Computed values

When Ca2AgPt3 [R-3m] is calculated with PET-OMat-S (machine-learned potential), the lowest Γ-point phonon frequency excluding acoustic modes (imaginary reported as negative) is 61.01 1/cm.

When AlB2N3 [Imm2] (-1% uniaxial strain along [010]) is calculated with DFT-r2SCAN, the lowest Γ-point phonon frequency excluding acoustic modes (imaginary reported as negative) is 365.6 1/cm, the mean phonon thermal conductivity κph at a temperature of 300 K is 149.2 W m-1 K-1 and the average κL at 300 K (isotopically pure) is 158.8 W m-1 K-1.